formula; symmetry; functional; remark; bulk/shear modulus ratio; longitudinal acoustic velocity [km s⁻¹]; shear sound velocity [km s⁻¹]; mean sound speed [km s⁻¹]; Debye temperature θD [K]; minimum lattice thermal conductivity κ_min [W/m·K]
CaZnP; C2/m; DFT (r2SCAN); -; 1.86; 5.48; 3.06; 3.41; 367; 0.85
HoZrSb; I4/mmm; r2SCAN+rVV10; metallic, and in good metals electrons carry most of the heat; 1.91; 4.16; 2.31; 2.57; 263; 0.58
BaCaAg3; Cmcm; DFT (r2SCAN); metallic, and in good metals electrons carry most of the heat; 2.36; 3.16; 1.64; 1.84; 179; 0.38
C2H4N12; P21/c; r2SCAN+rVV10; -; 1.86; 3.88; 2.17; 2.42; 329; 0.96